DFT results

1. Cs₂TlAlCl₆ [Fm3̄m], -1.5% equibiaxial strain in (111): GLLB-SC reciprocal of the direction-averaged inverse hole effective mass 1.415 m_0
2. C₁₄H₁₀P₄ [P1̄]: r²SCAN+D3(BJ) (remark: doubtful) reciprocal of the direction-averaged inverse hole effective mass 1.793 m_0
3. NaLiZnS₂ [P3m1], (0001) in-plane biaxial strain of +1.5%, no out-of-plane cell relaxation: TASK reciprocal of the direction-averaged inverse hole effective mass 0.995 m_0
4. 3R-molybdenum(IV) selenide, uniaxial strain ε = +1% along [0001]: GFN1-xTB (tight binding) (remark: doubtful: it relaxed to a cell whose proportions differ from the given one's by over 8%) reciprocal of the direction-averaged inverse hole effective mass 1.501 m_0, strain energy per atom 0.382 meV atom⁻¹, uniaxial stress (+ tensile, − compressive) 0.573 GPa [experiment: MoSe2 (phase not stated): hole mass 0.67 m_e (monolayer, spin-resolved, lighter of two spin-split valence bands)]
5. Ge₃Si₃N₈ [R3], uniaxial strain ε = +1.5% along [0001]: PBEsol (remark: doubtful) reciprocal of the direction-averaged inverse hole effective mass 1.321 m_0
6. C2BrNO [P-1], on the lattice of C2ClNO: vdW-DF-C09 (remark: doubtful) reciprocal of the direction-averaged inverse hole effective mass 3.285 m_0
7. BaCaTi2O6 [Amm2], +3% biaxial strain in the (010) plane: r2SCAN reciprocal of the direction-averaged inverse hole effective mass 1.425 m_0, strain energy per atom 18.64 meV atom⁻¹, mean in-plane stress σ_∥ (positive = tensile) 7.859 GPa
8. Fr₂NiH₄ [I4/mmm]: r2SCAN (remark: doubtful) reciprocal of the direction-averaged inverse hole effective mass 7.207 m_0
9. Ga₄SeS₃ [Cm]: MGGAC reciprocal of the direction-averaged inverse hole effective mass 0.479 m_0
10. rhombohedral BFO [R3c]: HISS (remark: doubtful) reciprocal of the direction-averaged inverse hole effective mass 2.353 m_0
11. Cu₃AuS₂ [R32]: r2SCAN reciprocal of the direction-averaged inverse hole effective mass 1.379 m_0
12. Cs₄CdZnGe₂ [C2/m], +1.5% equibiaxial strain in (001): PBEsol (remark: doubtful: the gap is so narrow that the bands may be inverted) reciprocal of the direction-averaged inverse hole effective mass 0.455 m_0
13. sulfur(IV) oxide [Aea2], +2% axial strain along [010] at fixed cross-section: r²SCAN+D3(BJ) reciprocal of the direction-averaged inverse hole effective mass 1.920 m_0, strain energy per atom -0.051 meV atom⁻¹, uniaxial stress (+ tensile, − compressive) 0.416 GPa
14. Ag4SiGeS6 [Cm], at 8 GPa: PBEsol+D3(BJ) reciprocal of the direction-averaged inverse hole effective mass 0.825 m_0
15. C7H6As2 [P21], on the lattice of C7H6P2: rVV10 (remark: doubtful) reciprocal of the direction-averaged inverse hole effective mass 1.506 m_0
16. Rb₂CaSe₂O₈ [R3̄m], -0.75% equibiaxial strain in (0001): vdW-DF-C09 (remark: doubtful) reciprocal of the direction-averaged inverse hole effective mass 6.364 m_0